Calculated properties

Formula; Symmetry; System; Functional; Remark; Result
protonolysis reaction Mo(NH2)3Cl2(g) + NH3(g) → Mo(NH2)4Cl(g) + HCl(g); -; -; ωB97X-D3(BJ); -; "newly formed Mo–N bond distance in product 1 1.93 Å; MBO of the newly formed Mo–N bond in product 1 1.16; partial atomic charge (Hirshfeld) on Mo in product 1 0.79 e; newly formed H–Cl bond distance in product 2 1.28 Å; BO_Mayer(H–Cl) of the new bond in product 2 0.99"
amorphous indium-zinc oxide (2:1 In:Zn); -; "O atom (bonded to 2 In and 1 Zn; 3.23 Å from the defect) at interstitial H (charge -1; as H on metal; nearest metals In at 1.8 Å, Zn at 2.2 Å, Zn at 2.5 Å, In at 2.7 Å and In at 3.0 Å)"; r²SCAN; "not checked against measurements; a learned potential made the glass; usually not the lowest form at this charge; includes a lasting rearrangement of the glass; without the cell's charged background, about 0.2 eV higher per unit of positive charge; with the core hole its sign may differ"; "O 1s binding energy shift in the initial-state approximation, relative to the O mean in the pristine film -0.30 eV; O 1s binding energy shift in the initial-state approximation, relative to the same atom without the defect -0.06 eV"
uncoated TiN(100) substrate; -; ordered monolayer of the alkyne C8H6 (R-C≡CH → RCC* + ½ H2, R = phenyl); optB88-vdW on rev-vdW-DF2 geometries; this kind of calculation missed its lab check; most favourable monolayer density in terms of energy per molecule (of 3.2, 3.74 and 4.48) 4.48 molecules/nm²
gaseous Fe(NO); -; name: nitrosyliron; binary-encounter-Bethe (BEB) theory on G0W0 levels//ωB97X-D3(BJ); "not checked against measurements; a ground state's spin is unsure; spin-contaminated"; "total EI cross section (50 eV) 6.84 Å²; total EI cross section (70 eV) 7.34 Å²; total EI cross section (100 eV) 7.40 Å²; total EI cross section (200 eV) 6.42 Å²; total EI cross section (500 eV) 4.17 Å²; total EI cross section (1000 eV) 2.65 Å²"
tetragonal SrTiO3; I4/mcm; Cd on Ti's site, charge -1, spin 1/2, about C1 symmetry; HSE; "this charge is never the stable one; some of the distortion may be the host's own"; "total net spin on cadmium atoms 0.03 electrons; total net spin on oxygen atoms 1.03 electrons; total net spin on strontium atoms -0.01 electrons; total net spin on titanium atoms -0.04 electrons"
shorted MIM capacitor with a wurtzite Al0.67Sc0.33N(0001) dielectric and Mo(110) electrodes; -; 8 cation planes thick, ordered alloy with zigzag chains of the rarer cation, bcc Mo strained to fit the film, abrupt single-domain model, with 1/3 N removed and 1/3 O added for each outermost cation at its top interface, polarized away from the top interface, at the interface that the polarization points away from; r²SCAN+rVV10; not checked against measurements; furthest extent of the film's oxygen beyond its last cation layer towards the electrode 0.37 Å
amorphous indium-zinc oxide (5:1 In:Zn); -; O atom (bonded to 3 In and 1 Zn at 2.07 to 2.20 Å), defect-free quenched configuration #3; r²SCAN with semicore states; "such values missed their lab check; a learned potential made the glass"; C_Q (e²qQ/h) of ¹⁷O 2.59 MHz
bare (1-102)-oriented α-Al2O3 substrate; -; ordered monolayer of the phosphonic acid C12H27O3P (R-PO(OH)2 → RPO3H* + H*, R = dodecyl, H* on a surface anion), areal density 2.74 nm⁻², 2-molecule supercell; optB88-vdW on rev-vdW-DF2 geometries; "not checked against measurements; protons moved, so the layer isn't quite the equation's product"; reaction energy per molecule relative to the uncoated surface and gas-phase molecules (negative = favorable) -5.39 eV
TaN (tantalum nitride); #225; freestanding NW (wire axis ∥ [110], D = 0.59 nm), 8 atoms per unit cell, composition Ta4N4; r²SCAN; "not checked against measurements; magnetic here, unlike the bulk, perhaps spuriously"; "per-atom excess energy E_exc vs. bulk (0 K) 0.885 eV/atom; (E − E_bulk)/A at 0 K (A the nominal surface area) 1.97 J/m^2"
formation of neutral [Ca(C5H7O2)(OH)(H2O)3] plus H2O and H⁺ from the [Ca(C5H7O2)(H2O)5]⁺ cation in water; -; ligand, in any protonation state: acetylacetonate; r²SCAN-D4/SMD//B3LYP-D4 with no outer waters and a literature proton hydration energy; "the same calculation in ωB97M-V/SMD missed its lab check; the method's mean absolute error on like measurements is 4.0 log units"; pKa (25 °C) 16.1
Si(100)-(2×1):H with one H bonded to each Si of every dimer; -; "band of the bend of SiH bonded to three Si (the lower in wavenumber of 2 such; 7 modes per cell) at the reacting site after the step Si-H* + Ir(acac)3 → Si-Ir(acac)2* + Hacac, in-plane cell area of 1.2 nm²"; r²SCAN+rVV10; the product may have lower forms; "minimum harmonic wavenumber among the band's modes 582 cm^-1; harmonic vibrational frequency of the band's highest mode 628 cm^-1"
zinc blende gallium arsenide; #216; vacancy-selenium pair (V_Ga–Se_As), charge -1, spin 1/2, about Cs symmetry, nucleus: As with 4 Ga at 2.45 to 2.49 Å, 4.17 Å from the atom with the most spin, mean of 2 alike; r²SCAN on HSE06 geometries; probably depends on the cell's size; "⁷⁵As nuclear quadrupole coupling constant 14.5 MHz; Voronoi spin population of the atom 0.041 electrons"